Task: estimate the r2SCAN+rVV10 result for α-FeC$_2$O$_4$·2H$_2$O.
Answer: formation energy -1.18 eV per atom

Q: What does r2SCAN+U give for ScV2O4 (I41/amd)?
A: The formation energy is -2.90 eV per atom.

Task: estimate the DFT (r2SCAN) result for PbTaSe2 (P-6m2).
Answer: formation energy -0.77 eV per atom

Q: What does r2SCAN+rVV10 give for calcium iron hydride (Fm$\bar{3}$m)?
A: The formation energy is -0.62 eV per atom.

Q: What does DFT (r2SCAN) give for LaThSi3 (Cmcm)?
A: The formation energy is -0.71 eV per atom.

Task: estimate the DFT (r2SCAN) result for NbV$_3$O$_8$ (Cm).
Answer: formation energy -2.70 eV per atom

Q: What does r2SCAN+rVV10 give for RbGaSn (P63/mmc)?
A: The formation energy is -0.27 eV per atom.

Q: What does r2SCAN+rVV10 give for Cd$_4$BeTe$_5$ (I$\bar{4}$)?
A: The formation energy is -0.49 eV per atom.

Task: estimate the DFT (r2SCAN) result for CrAlGe (F222).
Answer: formation energy 0.00 eV per atom

Q: What does r2SCAN+rVV10 give for LiPd$_2$Bi (Fm$\bar{3}$m)?
A: The formation energy is -0.42 eV per atom.

Q: What does DFT (r2SCAN) give for Mn$_5$FeCo$_4$ (P4/mmm)?
A: The formation energy is -0.06 eV per atom.

Task: estimate the r2SCAN0 result for LuInF$_6$ (Fm$\bar{3}$m).
Answer: formation energy -3.67 eV per atom